We ran r²SCANh on CsKMnFe$_{4}$O$_{9}$ in No. 63 and found that its theoretical E$_{g}$ is 2.26 eV.